Calculated properties

formula & case & functional & remark & result \\
\hline
aqueous cleavage of the Si-O bond of SiF-O at a corner of the cube Si8O12, whose other corners bear H (a cluster model of SiO2) by H3PO4 & with 3 extra explicit water molecules and 1 M etchant, via an associative route & PBE0-D3(BJ)/SMD//B3LYP-D4 & this method missed its lab check; the change with temperature is unreliable & log10 of the Eyring rate per bond in s⁻¹ (80 °C, 1 mol/L of etchant) 1.1; log10 of the Eyring rate per bond in s⁻¹ (160 °C, 1 mol/L of etchant) 1.1 \\
aqueous cleavage of the Ge-H bond of GeH3-H by F⁻ with NH4⁺ & 3 additional explicit water molecules, 1 M preassociated etchant, direct pathway without adduct formation & DLPNO-CCSD(T)/CBS//B3LYP-D4 plus ωB97M-V/SMD solvation & this method missed its lab check; the change with temperature is unreliable; ωB97M-V's barriers for Ge and SiGe are far above those from measured etch rates & log10 of the Eyring rate per bond in s⁻¹ (80 °C, 1 mol/L of preassociated etchant) -12.4 \\
the aqueous cleavage of the Ti-O bond of TiF3-OSi(OH)3 (a cluster model of a silicate of Ti) by water & 3 further explicit waters, in pure water, hydrolysis & r2SCAN-D4/SMD//B3LYP-D4 & this method missed its lab check; the change with temperature is unreliable; rough, as its top isn't a saddle; the metal has fewer neighbors than in many solids, so may react far more easily than its film; the metal may hold too few waters; ωB97M-V's barriers on metals are below measured ones; forms with a further bridge, which can be much lower, were left out & log10 of the Eyring rate per bond in s⁻¹ (80 °C, in pure water) 7.1; log10 of the Eyring rate per bond in s⁻¹ (160 °C, in pure water) 8.4 \\
the aqueous cleavage of the Al-O bond of AlCl2(H2O)-OAl(OH)2(H2O) (a cluster model of Al2O3) by H2O2 (keeping its O-O bond) & 3 further explicit waters, etchant at 1 mol/L, a path on which the metal first binds the new group & ωB97M-V/C-PCM//B3LYP-D4 & this method missed its lab check; the change with temperature is unreliable; the metal has fewer neighbors than in many solids, so may react far more easily than its film; the metal may hold too few waters; ωB97M-V's barriers on metals are below measured ones; forms with a further bridge, which can be much lower, were left out & log10 of the Eyring rate per bond in s⁻¹ (80 °C, 1 mol/L of etchant) 4.6 \\
wet-chemical Si-H bond oxidation by aqueous PAA (peracetic acid) in a Si(SiH$_3$)(OH)$_2$-H cluster representing silicon & multistep oxidation in 1 M etchant with 3 extra explicit solvent waters & ωB97M-V/SMD//B3LYP-D4 & this method missed its lab check; the change with temperature is unreliable & log10 of the Eyring rate per bond in s⁻¹ (80 °C, 1 mol/L of etchant) -3.6 \\
hydrolytic Si–Si scission of Si(OH)$_3$-Si(GeH$_3$)$_3$, a cluster model for SiGe, in water & model with 3 extra explicit waters, reacting directly in pure water without forming an adduct & LC-ωPBE-D3(BJ)/SMD//B3LYP-D4 & this method missed its lab check; the change with temperature is unreliable & log10 of the Eyring rate per bond in s⁻¹ (80 °C, in pure water) -2.9; log10 of the Eyring rate per bond in s⁻¹ (160 °C, in pure water) -1.7 \\
silicon nitride wet-etch step in which aqueous HF with HCl breaks the Si-N bond of the model cluster Si(NHSiH$_3$)(NH$_2$)$_2$-NHSiH$_3$ & with 3 extra water molecules treated explicitly, 1 mol L⁻¹ preassembled etchant, via an associative pathway & r2SCAN-D4/SMD//B3LYP-D4 & this method missed its lab check; the change with temperature is unreliable; probably overstates the barrier, as another protonated group would leave first; ωB97M-V's Si-N barriers are far below those from measured etch rates & log10 of the Eyring rate per bond in s⁻¹ (80 °C, 1 mol/L of preassociated etchant) 5.8 \\
HF attack on a Ti(OH)$_3$-OTi(OH)$_3$ cluster representing TiO$_2$ with Ti–O bond rupture in aqueous medium & 6 additional explicit water molecules, 1 M etchant, pathway in which the metal first binds the incoming group & PBE0-D3(BJ)/SMD//B3LYP-D4 & this method missed its lab check; the change with temperature is unreliable; the metal has fewer neighbors than in many solids, so may react far more easily than its film; the metal may hold too few waters; ωB97M-V's barriers on metals are below measured ones; forms with a further bridge, which can be much lower, were left out & log10 of the Eyring rate per bond in s⁻¹ (80 °C, 1 mol/L of etchant) 6.0 \\